DFT results

| compound | symmetry | case | method | result | experimental value |
|---|---|---|---|---|---|
| ReSi₃V₄ | I4/mcm, No. 140 | - | r2SCAN meta-GGA | highest zone-centre line's slope with pressure 3.32 cm⁻¹ per GPa; highest zone-centre line's Grüneisen parameter 1.40; highest Raman-active line's slope with pressure 3.32 cm⁻¹ per GPa; least Grüneisen parameter of a zone-centre line above 50 cm⁻¹ 1.01; bulk modulus under hydrostatic pressure 222 GPa; highest vibration at Γ, without the longitudinal shift 527 cm⁻¹ | - |
| ordered Hg₀.₂₅Cd₀.₅Zn₀.₂₅Sb | Pc, No. 7 | - | HSE06 hybrid DFT | calculated band gap 0.4 eV | - |
| C₂FePa | P4/nmm, No. 129 | - | r2SCAN meta-GGA | density 10.82 g/cm³; cohesive energy 6.84 eV/atom; states at Fermi level 0.41 per eV per atom | - |
| Bi₂Nb₈O₇ | I4/mmm, No. 139 | - | r2SCAN, with independent particles | film's extinction coefficient k at 193 nm 1.81; film's refractive index n at 193 nm 1.54; thickness for an optical density of 3 at 193 nm 60 nm | - |
| Pa2Fe3Co | P63/mmc | - | r2SCAN meta-GGA | formation energy -0.1 eV/atom | - |
| Ba2ZrO3(TeO3) | Cm | - | r2SCAN meta-GGA | density 6.20 g/cm³; energy above competing phases 89 meV/atom; cohesive energy 5.67 eV/atom | - |
| B₄NSc₂V | R3̄m, No. 166 | spin-orbit: if heavy | r2SCAN meta-GGA | phonon-limited resistivity at 300 K along the best direction in r2SCAN, with any correction for spin-orbit coupling 11.53 μΩ cm; ratio of the highest to the lowest resistivity by direction in r2SCAN, with any correction for spin-orbit coupling 2.16; phonon-limited resistivity at 77 K by Ziman's formula in r2SCAN, with any correction for spin-orbit coupling 0.49 μΩ cm; rise of the phonon-limited resistivity with temperature at 300 K 0.536 % per K; Drude lifetime of the electrons at 300 K in r2SCAN, with any correction for spin-orbit coupling 23.5 fs; plasma energy in r2SCAN, with any correction for spin-orbit coupling 3.85 eV | - |
| Ba2HfNbO6 | Fm-3m | - | r2SCAN+rVV10 | shear modulus 101 GPa; Young's modulus 257 GPa | - |
| Dy₂PbPd₂ | P4/mbm, No. 127 | - | r2SCAN meta-GGA | phonon-limited resistivity at 300 K along the best direction in r2SCAN 19.39 μΩ cm; ratio of the highest to the lowest resistivity by direction in r2SCAN 1.77; phonon-limited resistivity at 77 K by Ziman's formula in r2SCAN 5.97 μΩ cm; rise of the phonon-limited resistivity with temperature at 300 K in r2SCAN 0.341 % per K; Drude lifetime of the electrons at 300 K 9.4 fs; plasma energy in r2SCAN 4.37 eV | - |
| GeO₄Zn₂ | Fd3̄m, No. 227 | temperature: 300, mass of: Zn, mass: 24.3 | Boltzmann equation in PET-MAD, on a structure that the potential relaxed and DFT didn't, with Zn's mass set to 24.3 | mean lattice thermal conductivity at 300 K by the Boltzmann equation in a learned potential, with one element's mass changed 14.20 W/(m K); lattice thermal conductivity in its best direction at 300 K by the Boltzmann equation in a learned potential, with one element's mass changed 14.20 W/(m K); lattice thermal conductivity in its worst direction at 300 K by the Boltzmann equation in a learned potential, with one element's mass changed 14.20 W/(m K); ratio of the best direction's lattice thermal conductivity to the worst's at 300 K by the Boltzmann equation in a learned potential, with one element's mass changed 1.00; mean lattice thermal conductivity with one isotope of each element at 300 K by the Boltzmann equation in a learned potential, with one element's mass changed 14.47 W/(m K); mean width of the phonons, as a share of their frequency, at 300 K by the Boltzmann equation in a learned potential, with one element's mass changed 1.94 % | - |
| BiFe₂LaO₆ | R3, No. 146 | - | derived from displacements and Berry phases for the dielectric response (r2SCAN+U) | mean frequency of the polar vibrations 120 cm⁻¹ | - |
| HfZr5C6 | C2/m | - | r2SCAN meta-GGA | density 7.54 g/cm³; energy above competing phases 2 meV/atom; cohesive energy 7.72 eV/atom; states at Fermi level 0.13 per eV per atom | - |
| Si2TeS3 | C2 | - | r2SCAN meta-GGA | magnetic moment 0.0 μB/atom | - |
| O₄SbV | I4₁/a, No. 88 | - | r2SCAN meta-GGA | electronic permittivity by r2SCAN 8.80 | - |
| Pd₈SSi | P4̄, No. 81 | - | r2SCAN, from the optical spectrum | plasma energy of the free electrons 2.77 eV | - |
| O₈W₃Zn₂ | P6₃mc, No. 186 | temperature: 300 | r2SCAN meta-GGA | lattice thermal conductivity along c at 300 K by the Boltzmann equation in r2SCAN 6.97 W/(m K) | - |
| InCr(BO3)2 | R-3 | - | r2SCAN+U | density 4.94 g/cm³; energy above competing phases -1 meV/atom | - |
| SrZnBiH | P4/nmm | - | HSE06 hybrid DFT | magnetic moment 0.0 μB/atom | - |
| BSn₃Th₅ | P6₃/mcm, No. 193 | - | r2SCAN meta-GGA | logarithmic mean energy of the phonons that couple in r2SCAN 10.1 meV; London penetration depth without defects in r2SCAN 103 nm; coherence length without defects in r2SCAN 165 nm; spread of the superconducting gap over the Fermi surface in r2SCAN 55 %; product of λ and the phonons' mean square energy in r2SCAN 134 meV² | - |
| Ba2Ti2NF9 | P2/c | - | r2SCANh | calculated band gap 4.4 eV | - |
| LiInSi | F-43m | - | HSE06 hybrid DFT | calculated band gap 0.5 eV | - |
| CoNiPtSi6 | Imm2 | - | r2SCAN meta-GGA | bulk modulus 178 GPa | - |
| BaReIrB2 | I-4m2 | - | r2SCAN meta-GGA | magnetic moment 0.0 μB/atom | - |
| In₃N₄Sn | P4̄3m, No. 215 | - | r2SCAN meta-GGA | formation energy 0.0 eV/atom | - |
| NiPt3O4 | Fmmm | - | r2SCAN+U | bulk modulus 188 GPa | - |
| CsO₈V₃ | P2₁/m, No. 11 | - | r2SCAN+U | volume 15 Å³/atom | - |
| V4CrC4 | I4/m | (130) surface | r2SCAN meta-GGA | surface energy 2.1 J/m2 | - |
| Co₂MgO₄ | P2/m, No. 10 | - | r2SCAN meta-GGA | volume 9 Å³/atom | - |
| Se₂Ta | R3̄m, No. 166 | - | rev-vdW-DF2 | density 8.42 g/cm³; energy above competing phases 27 meV/atom; states at Fermi level 0.56 per eV per atom | density 8.593 g/cm³ (CdCl2 type, powder, X-ray density) |
| NbO₁₀V₃ | Pc, No. 7 | - | r2SCAN+U | shear modulus 64 GPa; Young's modulus 164 GPa | - |
| AuCu₂TaTe₄ | P4̄2m, No. 111 | temperature: 300 | Boltzmann equation in r2SCAN | mean lattice thermal conductivity at 300 K by the Boltzmann equation in r2SCAN 2.77 W/(m K); lattice thermal conductivity in its worst direction at 300 K by the Boltzmann equation in r2SCAN 2.62 W/(m K); ratio of the best direction's lattice thermal conductivity to the worst's at 300 K by the Boltzmann equation in r2SCAN 1.08; mean width of the phonons, as a share of their frequency, at 300 K by the Boltzmann equation in r2SCAN 1.99 %; share of the lattice thermal conductivity that is tunnelling between modes at 300 K by the Boltzmann equation in r2SCAN 1.58 % | - |
| ReW(112) slab | P4/nmm, No. 129 | - | r2SCAN meta-GGA | work function 4.2 eV | - |